{"formula": "SiMe4 adsorbed on dried amorphous SiO2, with strained, exposed Si and 1.4 free OH per nm²", "case": "not dissociated, surface concentration 0.69E14 cm-2", "xc": "r2SCAN+rVV10", "remark": "this method missed its lab check; one small patch, and a learned potential made the glass; the surface is metastable, as it has a lower form", "adsorption energy (negative if bound) [eV]": -0.47}
{"formula": "the reaction CH2CCHC* → CHCCHC* + H* on Ru(0001)", "xc": "harmonic transition-state theory on RPBE//rev-vdW-DF2", "log10 of the forward rate constant in s⁻¹ (200 °C)": 9.0, "log10 of the forward rate constant in s⁻¹ (300 °C)": 9.8, "log10 of the forward rate constant in s⁻¹ (400 °C)": 10.3, "log10 of the backward rate constant in s⁻¹ (300 °C, per site at unit coverages)": 6.9}
{"formula": "gaseous Mn(CO)4", "case": "name: tetracarbonylmanganese", "xc": "ωB97M-V//ωB97X-D3(BJ)", "remark": "a ground state's spin is unsure", "Mn 3d share of the orbital emptied by vertical ionization [%]": 76, "C 2p share of the orbital emptied by vertical ionization [%]": 12, "O 2p share of the orbital emptied by vertical ionization [%]": 11, "root-mean-square radius of the orbital emptied by vertical ionization [Å]": 1.4}
{"formula": "the reaction CH3CH(CH3)OH* → CH3CH(CH2)OH* + H* on W(110)", "xc": "harmonic transition-state theory on rev-vdW-DF2", "remark": "this method missed its lab check on barriers", "log10 of the forward rate constant in s⁻¹ (200 °C)": 6.2, "log10 of the forward rate constant in s⁻¹ (300 °C)": 7.2, "log10 of the forward rate constant in s⁻¹ (400 °C)": 7.9, "log10 of the backward rate constant in s⁻¹ (300 °C, per site at unit coverages)": 2.1, "log10 of the reaction probability per collision from the gas (300 °C)": -0.7}
{"formula": "amorphous In-Ga-Zn oxide (In:Ga:Zn = 4:2:3)", "case": "Zn atom (bonded to 4 O; to 5 O without the defect; 3.29 Å from the defect) at interstitial H (charge -1; as H on metal; nearest metals Zn at 1.7 Å, In at 2.0 Å, Zn at 2.4 Å, Ga at 3.2 Å and In at 3.2 Å)", "xc": "LAK on r2SCAN geometries", "remark": "such values missed their lab check; a learned potential made the glass; usually not the lowest form at this charge", "quadrupole coupling C_Q of ⁶⁷Zn [MHz]": -15.3}
{"formula": "amorphous In-Ga-Zn oxide (In:Ga:Zn = 2:1:3)", "case": "In atom (neighbours O at 2.08, 2.09, 2.18, 2.20 and 2.31 Å; H at 2.02 Å; nearest metal Zn at 3.00 Å; 2.02 Å from the defect) at interstitial H (charge 0; as H on metal; nearest metals Zn at 1.7 Å, In at 2.0 Å, Zn at 2.8 Å, Zn at 2.9 Å and Zn at 3.0 Å)", "xc": "LAK on r2SCAN geometries", "remark": "a learned potential made the glass; the structure isn't a minimum in HSE06; the isotropic part lacks core polarization; this form is never the stable one in HSE06", "isotropic ¹¹⁵In hyperfine coupling [MHz]": -99.0, "principal ¹¹⁵In hyperfine value (smallest in size) [MHz]": -59.0, "principal ¹¹⁵In hyperfine value (middle in size) [MHz]": -117, "principal ¹¹⁵In hyperfine value (largest in size) [MHz]": -121}
{"formula": "HfZrO4", "sg": "Pc", "case": "Y on Hf's site next to interstitial H, polar orthorhombic phase, Hf and Zr in alternate (001) planes, charge 0, C1 symmetry, local vibrational mode: the highest of 2, mainly a stretch of O-H", "xc": "PBEsol at r2SCAN's lattice", "harmonic wavenumber [cm-1]": 3373}
{"formula": "zincblende Ge0.5Si0.5", "case": "Mg incorporated on the Ge sublattice, neutral defect with 2 unpaired electrons, host modeled as ordered", "xc": "HSE06 hybrid DFT", "remark": "rough, as its electronic state depends on the k-points", "distance from Mg to Si (the nearest Si) [Å]": 2.54, "stretching force constant between Mg and Si (the nearest Si) [eV/Å²]": 5.6, "distance from Mg to Si (the 2nd to 4th nearest Si) [Å]": 2.56, "stretching force constant between Mg and Si (the 2nd to 4th nearest Si) [eV/Å²]": 4.3}
{"formula": "cyclo[CH2CH2CH2CH2CH2CH2CHCH] adsorbed on Si-terminated PtSi(011) (axes b < a < c)", "xc": "RPBE//rev-vdW-DF2", "remark": "the same calculation in rev-vdW-DF2 missed its lab check on binding energies", "harmonic free energy of adsorption at 10 Pa (200 °C) [eV]": 0.52, "harmonic free energy of adsorption at 10 Pa (300 °C) [eV]": 0.81, "harmonic free energy of adsorption at 10 Pa (400 °C) [eV]": 1.11}
{"formula": "HfCl4 on NH-covered TiN(111) (θ = 1 ML NH, next-layer N sites)", "case": "not dissociated, surface concentration 1.08E14 cm-2", "xc": "r2SCAN+rVV10", "remark": "not checked against measurements; an idealized termination", "adsorption energy (negative if bound) [eV]": -1.57}
{"formula": "single Si atom adsorbed on graphene", "xc": "r2SCAN+rVV10", "distance to the nearest C atom (at its lowest site) [Å]": 2.24, "height above the clean surface's outermost atom (at its lowest site) [Å]": 2.30, "Bader charge (at its lowest site) [e]": 0.38, "magnitude of its Hirshfeld spin moment (at its lowest site) [μB]": 1.14}
{"formula": "an adlayer of SiCl on Rh(111)", "case": "1.01 nm² cell", "xc": "r2SCAN+rVV10//rev-vdW-DF2", "remark": "at best metastable in rev-vdW-DF2; may be far too high, as forms that rebuild the surface were set aside; the slab's lower magnetic state isn't used", "mean formation energy per adsorbate (10.9 per nm², against SiH4(g), HCl(g) and H2(g)) [eV]": -2.32}